Calculated properties

[DFT-r2SCAN] Sc2Hf3TiN6 (C2/m): ⟨q_Bader⟩(Sc) = 1.78 e, ⟨q_Bader⟩(Hf) = 2.15 e, ⟨q_Bader⟩(Ti) = 1.72 e, ⟨q_Bader⟩(N) = -1.96 e
[DFT-r2SCAN] AlPaTiO6 (P-31c): ⟨q_Bader⟩(Al) = 2.59 e, ⟨q_Bader⟩(Pa) = 3.09 e, ⟨q_Bader⟩(Ti) = 2.36 e, ⟨q_Bader⟩(O) = -1.34 e
[r2SCAN+rVV10] Rb2CuP (Cmcm): ⟨q_Bader⟩(Rb) = 0.72 e, ⟨q_Bader⟩(Cu) = -0.10 e, ⟨q_Bader⟩(P) = -1.34 e
[DFT-r2SCAN] Ba2Pd6ZnBi (C2/m): ⟨q_Bader⟩(Ba) = 1.34 e, ⟨q_Bader⟩(Pd) = -0.49 e, ⟨q_Bader⟩(Zn) = 0.24 e, ⟨q_Bader⟩(Bi) = 0.05 e